- InSc2 (P63/mmc, no. 194), under biaxial strain of -0.5% in the (11-20) plane: GGA-PBEsol strain normal to the (11-20) plane 0.353 %